crystal, symmetry, case, theory, remark, result, expt.
WMo2VS8, Cm, -, PBE+D3(BJ), doubtful, density of states within about 0.4 eV of the Fermi level 0.244 states/eV per atom, -
Ag3In, Cmmm, "ε_biaxial = +0.5%, strain plane (110)", GGA-PBEsol, -, lattice constant a 5.823 Å; lattice constant b 5.881 Å; lattice constant c 4.159 Å, -
niobium disilicide, P3112, "Zr replacing Nb, on 1 of 9 sublattice sites", GGA-PBEsol, -, density of states within about 0.4 eV of the Fermi level 0.305 states/eV per atom, -
LiAl, -, "(110) film, about 11 Å thick", GGA-PBE, -, density of states within about 0.2 eV of the Fermi level 0.242 states/eV per atom, -
W3GeSi5 (010), Fmm2, slab thickness = 6.9 Å, SevenNet-l3i5 (machine-learned potential), -, surface energy 1.73 J/m2, -
BiTaN2S, P-6m2, "Si substituting for Bi, 1 in 6", r2SCAN meta-GGA, -, density of states within about 0.4 eV of the Fermi level 0.097 states/eV per atom, -
rhombohedral BiAlO3, R3c, "Sn substituting for Bi, 1 in 8", DFT-LDA, doubtful: it includes the strain energy of another functional's geometry, substitution energy 0.47 eV, -
MoSeTe, P63mc, "sheet, N = 2 layers", rev-vdW-DF2, doubtful, ionization energy 4.45 eV, -
Ta2Se, P4/nmm, "(100) surface, 8.4 Å film", GGA-PBE, -, work function 4.07 eV, -
SnSSe, C2/m, "sheet, N = 3 layers", PBE+D3(BJ), -, electron affinity 5.25 eV, -
monoclinic gallium telluride, C2/m, "sheet, 1-layer slab", PBE+D3(BJ), "doubtful: the k-mesh, or the interpolation on it, may be too coarse", ionization energy 4.93 eV, GaTe (C2/m): ionisation energy = 4.95 eV
AlGa2B3P6, Cm, -, r2SCAN meta-GGA, doubtful: it includes the strain energy of another functional's geometry, energy of formation -0.24 eV/atom, -
SnGeSi, P3m1, "neutral Ge vacancy defect (next to 3 Ge and 1 Si), 36-atom supercell", GGA-PBE, -, mean outward shift of the defect site's first shell of neighbours -0.230 Å; largest shift of a host atom 0.363 Å, -
GaBP2 (11-20), P3m1, slab thickness = 7.0 Å, DFT-LDA, doubtful: it includes the strain energy of another functional's geometry, surface energy 0.75 J/m2, -
InMnO3, P63/mmc, "neutral O vacancy defect (4-fold site), vs. pure elements, 30 atoms/cell", GGA-PBEsol, not the ground state, defect formation energy 4.26 eV, -
1T-titanium diselenide, -, "Nb replacing Ti, -3.6% (0001) epitaxial strain, dopant fraction 1/9", DFT-LDA, doubtful: it includes the strain energy of another functional's geometry, substitution energy 0.86 eV, -